Calculated properties

Within HSE06+rVV10 on r2SCAN+rVV10 geometries, Sn (single atom) / pristine free-standing graphene (remark: not checked against measurements) is found to have a barrier to pass through the sheet from where it lands of 11.06 eV.